Computed values

According to r2SCAN, Mg4Pd2InAl (space group P-6m2) has a volume of 18.9 Å³ per atom.